First-principles data

Q: What does SG4 give for TiNb2Si3Ge3 (space group C2)?
A: The formation energy is -0.64 eV/atom.

Q: What does DFT (PBEsol) give for the (111) surface of Ba2OsH6 (space group Fm-3m) (13.8 Å film)?
A: The electron affinity is 0.94 eV.